| formula | space group | theory | remark | energy of mixing from HfWN2 and ZrWN2 in the P-6 structure [meV/atom] |
|---|---|---|---|---|
| HfZr2W3N6 (hafnium zirconium tungsten nitride) | P3, no. 143 | LDA | doubtful: it includes the strain energy of another functional's geometry | -1.153 |
| Hf2ZrW3N6 (hafnium zirconium tungsten nitride) | P-6, no. 174 | PBE | doubtful: it includes the strain energy of another functional's geometry | 1.714 |